{"formula": "bare ruthenium(0001)", "case": "reaction Ru(acac)2(CO)2 → Ru(acac)(CO)2* + acac* (Ru(acac)2(CO)2 = bis(acetylacetonato)dicarbonylruthenium), surface cell area 1.57 nm²", "xc": "RPBE//r2SCAN+rVV10", "remark": "r2SCAN+rVV10 missed its lab check on barriers; a higher saddle may lie on the way; crowded by its periodic images", "transition-state level, with the zero of energy at the separated reactants [eV]": 1.15}
{"formula": "CuCl(110) surface", "case": "1.60 nm² supercell", "xc": "HSE06-D3(BJ)//r2SCAN+rVV10", "remark": "the whole slab distorted, so it may not be the real surface", "highest occupied state of the slab relative to the vacuum level [eV]": -6.48, "conduction band minimum of the slab relative to vacuum [eV]": -3.65}
{"formula": "Ag", "sg": "Fm-3m, no. 225", "case": "F at a vacancy trap site, vacancy creation plus F insertion beside 12 Ag, HF dissociating to supply F and give off H2", "xc": "r2SCAN+rVV10 on rescaled r2SCAN geometries", "remark": "not checked against measurements; it has a very soft mode at the vacancy, so its vibrations are rough", "solution energy including r2SCAN zero-point energy [eV]": 0.98}
{"formula": "La monovacancy on C15 Al2La(100) with La termination", "case": "ideal surface with the energetically preferred termination", "xc": "RPBE", "remark": "the same calculation in r2SCAN missed its lab check on pure metals' adatoms; uses lower magnetic states in which it wasn't relaxed; this ideal face wouldn't be stable in equilibrium", "barrier height for defect migration along the faster of two perpendicular surface axes [eV]": 1.93, "barrier height for defect migration along the slower of two perpendicular surface axes [eV]": 1.86}
{"formula": "α-cristobalite SiO2(101) with single silanols (one OH per surface Si) at 4.9 per nm²", "case": "reaction O-SiH(NMe2)2* → O-SiH(NMeCH2)* + HNMe2 (hydrogen transfer between ligands; following O-H* + SiH(NMe2)3 → O-SiH(NMe2)2* + HNMe2; the grafted Si is bonded to one O of the surface), 1.63 nm² supercell", "xc": "ωB97M-V//r2SCAN+rVV10", "remark": "not checked against measurements; a lower path may exist", "ΔE‡ [eV]": 2.70}
{"formula": "AlNi", "sg": "Pm-3m, no. 221", "case": "Co diffusion via vacancies, on the Ni sublattice, in a pair with one Ni vacancy", "xc": "DFT (r2SCAN)", "Q_B(Co, TS) from Bader charge analysis [e]": -0.79, "local magnetic moment on Co in the transition state [μB]": 1.59, "relaxation volume at the saddle point [Å^3]": 2.1, "shortest Co-Al interatomic distance at the saddle point [angstrom]": 2.38, "shortest Co-Ni interatomic distance at the saddle point [angstrom]": 2.43}
{"formula": "Si(100)-(2×1), with one H on each dimer atom", "case": "Si3H8 adsorbed, 1.18 nm² cell", "xc": "transition-state theory on optB88-vdW//r2SCAN+rVV10", "remark": "not checked against measurements", "log10 k_des (k_des in s⁻¹) for desorption of the intact molecule at 150 °C": 11.2, "log10 k_des (k_des in s⁻¹) for desorption of the intact molecule at 250 °C": 12.3, "log10 k_des (k_des in s⁻¹) for desorption of the intact molecule at 350 °C": 13.0}
{"formula": "the gas-phase dissociation Ir(SiH3)⁻ → Ir + SiH3⁻", "xc": "ωB97M-V//ωB97X-D3(BJ)", "remark": "not checked against measurements", "dissociation energy at 0 K [eV]": 3.35}
{"formula": "CpH adsorbed on Si-terminated ZrSi2(021) (axes c < a < b)", "xc": "r2SCAN+rVV10//rev-vdW-DF2", "remark": "the same calculation in rev-vdW-DF2 missed its lab check on binding energies", "adsorption free energy in the harmonic approximation at 200 °C and 10 Pa [eV]": -0.34, "adsorption free energy in the harmonic approximation at 300 °C and 10 Pa [eV]": -0.06, "adsorption free energy in the harmonic approximation at 400 °C and 10 Pa [eV]": 0.21}
{"formula": "clean NiSi(010) slab (Miller indices referred to the Pnma cell with b shortest)", "case": "C atom (in C4H10Al; bonded to 2 H, C and Al, and to Ni of the surface) of reacted AlEt3 (split into C4H10Al (on Ni) and C2H5 (on Si)), at a coverage of 0.89/nm²", "xc": "r2SCAN on r2SCAN+rVV10 geometries", "remark": "the thin slab distorts; the surface is metastable, as it has a lower form; other products may be lower", "initial-state Bader charge of C (no core hole) [e]": -0.61, "Bader charge on core-ionised C, counting the hole's positive charge [e]": -1.26, "ΔN_Bader of the adsorbate (core-hole state minus ground state, overestimates charge transfer)": 0.57}
{"formula": "adsorbate-free Cu(111)", "case": "reaction MoO2Cl2 → MoOCl2* + O* (dissociative adsorption), 0.88 nm² supercell", "xc": "r2SCAN+rVV10", "remark": "not checked against measurements", "adsorption energy of the reactant before it reacts (negative values mean binding) [eV]": -1.45}
{"formula": "one Ag atom on defect-free freestanding single-layer 1T-PtS2", "case": "at the site where it adsorbs", "xc": "r2SCAN+rVV10", "remark": "this method missed its lab check", "normal distance to the central plane of the 2D layer [angstrom]": 2.95}
{"formula": "AlTi2C", "sg": "P6_3/mmc, no. 194", "case": "Si_i defect", "xc": "DFT (r2SCAN)", "QTAIM atomic charge q(Si) [e]": -2.63, "local magnetic moment on Si [μB]": 0.0, "relaxation volume [Å^3]": 7.4, "minimum Si-Al distance [angstrom]": 2.35, "minimum Si-Ti distance [angstrom]": 2.81}
{"formula": "a-Al2O3 (7.2 OH/nm²)", "case": "reaction O-H* + MoCp2H2 → O-MoH2(C5H5)* + CpH (MoCp2H2 = bis(cyclopentadienyl)dihydridomolybdenum) at a full inhibitor layer of aniline (bound by aniline + OH* → C6H6N* + H2O; 4.5 per nm²), less one molecule per cell,, surface cell area 1.11 nm², p = 10 Pa", "xc": "transition-state theory on r2SCAN+rVV10", "remark": "not checked against measurements; from a constrained structure, not a true saddle; one patch of a glass that a learned potential made; the slab has a lower form; with estimated vibrations", "log10(A / s⁻¹) for the reaction from the adsorbed state at 250 °C": 12.3, "log10 of the forward rate constant from the adsorbed state (s⁻¹) at 250 °C": -46.3}
{"formula": "amorphous InGaZnO4 of low density (4.75 g/cm³)", "case": "Zn atom (neighbours O at 1.96, 1.97, 1.98 and 2.01 Å; nearest metal Zn at 2.89 Å; 5.02 Å from the defect) at an O vacancy (charge +1; the missing O was bonded to 2 In and 1 Ga; nearest metals Ga at 1.9 Å, In at 2.0 Å, In at 2.5 Å, Ga at 3.3 Å and In at 3.7 Å)", "xc": "HSE06 on r2SCAN geometries", "remark": "a learned potential made the glass; this form is never the stable one in HSE06", "l = 0 component of the spin population in the atom's PAW augmentation sphere [electrons]": 0.003, "p-orbital spin population in the atom's PAW sphere [electrons]": 0.003, "local d spin magnetization in the PAW sphere [electrons]": 0.001}
{"formula": "Σ55 (756)[11-2] symmetric tilt grain boundary in bcc W", "xc": "DFT (r2SCAN)", "remark": "this method missed its lab check", "excess energy of the grain boundary per unit area [J/m^2]": 2.746, "area-normalized excess volume [angstrom]": 0.31}
{"formula": "a-HfO2 (6.7 OH/nm²)", "case": "reaction O-H* + HfCp(NMe2)3 → O-Hf(C5H5)(NMe2)2* + HNMe2 (HfCp(NMe2)3 = (cyclopentadienyl)tris(dimethylamido)hafnium) at a full inhibitor layer of (dimethylamino)trimethylsilane (bound by SiMe3(NMe2) + H* → SiC3H9* + C2H7N; 2.5 per nm²), surface cell area 1.19 nm²", "xc": "HSE06-D3(BJ)//r2SCAN+rVV10", "remark": "not checked against measurements; a surface atom is drawn up, over an unknown barrier; one patch of a glass that a learned potential made", "energy of the adsorbed products relative to the separated reactants [eV]": 0.29}
{"formula": "reaction Cu(dmap)2* → Cu(CH3N(CH3)CH2C(CH3)O)(dmap)* + H* on Al-terminated θ-CuAl2(001) precovered with 15.9 Al per nm²", "case": "1.83 nm² cell, dmap: 1-dimethylamino-2-propoxide", "xc": "RPBE//rev-vdW-DF2", "remark": "an adsorbed state may be short-lived", "energy barrier for the surface reaction from the adsorbed initial state [eV]": 1.53}
{"formula": "elementary step AlH2Br* → AlHBr* + H* at the Al/Sc-terminated (111) surface of Al3Sc", "xc": "optB88-vdW//rev-vdW-DF2", "remark": "the same calculation in rev-vdW-DF2 missed its lab check", "energy barrier for the surface reaction from the adsorbed initial state [eV]": 0.04, "saddle-point energy with respect to the gaseous reactant [eV]": -1.71}
{"formula": "Ti", "sg": "P6_3/mmc, no. 194", "case": "H at a vacancy trap site, hydrogen uptake from gaseous H2 at a site bordered by 5 Ti, counting the cost of creating the vacancy", "xc": "r2SCAN+rVV10 on rescaled r2SCAN geometries", "remark": "not checked against measurements", "solution energy without ZPE correction [eV]": 1.57, "solution energy including r2SCAN zero-point energy [eV]": 1.63}
{"formula": "a-Al2O3/a-InGaZn4O7 interface with a nearby oxygen vacancy", "case": "0.2 Å into the amorphous InGaZn4O7 from interface 2, total charge 0, reaction: the O vacancy + H2 → 2 H on its cations", "xc": "r2SCAN+rVV10", "remark": "one path at one site in one model; not checked against measurements", "activation barrier in the forward direction [eV]": 0.85, "back-reaction barrier, E_b,rev [eV]": 1.05, "total-energy change from initial to final state [eV]": -0.20}
{"formula": "one Ru atom on free-standing graphene with a single C vacancy under 2% biaxial tensile strain", "case": "as adsorbed, periodic sheet model with 71 atoms", "xc": "r2SCAN+rVV10", "work function of the atom-bearing side [eV]": 4.03}
{"formula": "H2Se adsorbed on bare Mo(110)", "case": "coverage 0.89 per nm², reacted: split into Se (on Mo) and 2 × H (on Mo), 2 Se-H bonds opened", "xc": "r2SCAN+rVV10", "remark": "this method missed its lab check; other products may be lower", "reactive adsorption energy relative to the gas-phase molecule (negative = exothermic) [eV]": -5.26}
{"formula": "*NH2NH → *NH2N + *H over Ir(211)", "xc": "harmonic transition-state theory on RPBE//rev-vdW-DF2", "base-10 logarithm of the forward reaction rate constant in s⁻¹ at 200 °C": 3.9, "base-10 logarithm of the forward reaction rate constant in s⁻¹ at 300 °C": 5.7, "base-10 logarithm of the forward reaction rate constant in s⁻¹ at 400 °C": 6.9, "300 °C reverse rate constant per site at unit coverages, log10(k/s⁻¹)": -1.7}